Computed values

formula; space group; system; measured; functional; result
rhombohedral Cd2 Se1 Te1; R3m, rhombohedral; -; -; PBEsol; "length of lattice vector a 4.453 Å; c 21.82 Å"
Ba1 Sn5; -; (11-20) film, about 8 Å thick; -; PBEsol; "length of lattice vector a 7.060 Å; b 9.238 Å; average nearest-neighbor distance 3.159 Å; thickness t measured between outermost atomic centres 5.295 Å"
rhombohedral Au1 P2 Tl1; R3m, rhombohedral; -; -; PBEsol; "length of lattice vector a 4.040 Å; c 20.03 Å"
monoclinic Al1 Li2 O4 V1; P2/m, monoclinic; -; -; PBE; "length of lattice vector a 5.092 Å; b 2.843 Å; c 5.137 Å"
Pt1 Te2; -; sheet; -; PBE; "length of lattice vector a 4.014 Å; thickness t measured between outermost atomic centres 2.776 Å"
hexagonal C1 Si3 Ti5; P6₃/mcm, hexagonal; -; -; PBEsol; "length of lattice vector a 7.414 Å; c 5.108 Å"
chalcopyrite CuGaSe₂; -; -; a = 5.607, c = 10.99 Å (chalcopyrite); PBEsol; "length of lattice vector a 5.591 Å; c 11.11 Å"
trigonal As1 Ga1 In1 Sb1; P3m1, trigonal; -; -; LDA; "length of lattice vector a 4.245 Å; c 7.076 Å; ρ 5.734 g/cm³; average nearest-neighbor distance 2.581 Å; minimum interatomic distance 2.547 Å"